Calculated properties

1. Rb2Y2Se3S [P3m1]: r2SCAN+rVV10 mean atomic volume 29 Å³ per atom
2. Mg3Pt5 [Pbam]: r2SCAN mean atomic volume 15 Å³ per atom
3. YCoAl2 [Cmcm]: r2SCAN mean atomic volume 18 Å³ per atom
4. Ba2AgInTe5 [Cmc2_1]: r2SCAN+rVV10 mean atomic volume 37 Å³ per atom